Simulation summary

corundum-type Ga$_2$O$_3$, Cu-for-Ga substitution, charge q = 0, 2S = 2, n$_{def}$ = 1×10²⁰ cm⁻³, direction-averaged
functional: PBEsol (partly with r2SCAN force constants) + T-matrix and Boltzmann transport
remark: the same calculation in r2SCAN missed its lab check; leaves out scattering by the defect's spin or reorientation
lattice thermal conductivity at 300 K with a boundary scattering length of 20 nm: 5.65 W m⁻¹ K⁻¹
lattice thermal conductivity at 300 K with a boundary scattering length of 100 nm: 8.70 W m⁻¹ K⁻¹
lattice thermal conductivity at 300 K with a boundary scattering length of 1000 nm: 12.7 W m⁻¹ K⁻¹

4H-SiC, interstitial Ta atom, 4H polytype, +3 charge state, free-carrier scattering neglected, directionally averaged
functional: PBEsol (partly with r2SCAN force constants) + T-matrix and Boltzmann transport
remark: the same calculation in r2SCAN missed its lab check on dopants that give free carriers; the defect's scattering is probably a little low; from a small supercell, whose images affect the defect strongly
phonon thermal conductivity at 300 K and a defect density of 1 × 10¹⁷ cm⁻³: 417 W m⁻¹ K⁻¹
lattice thermal conductivity (LTC) with 1 × 10^18 defects/cm^3 at T = 300 K: 366 W m⁻¹ K⁻¹
lattice heat conductivity for 1 × 10¹⁹ defects per cubic centimeter at 300 K: 240 W m⁻¹ K⁻¹
κ$_{ph}$ (T = 300 K, N$_{def}$ = 1 × 10²⁰ cm⁻³): 92.8 W m⁻¹ K⁻¹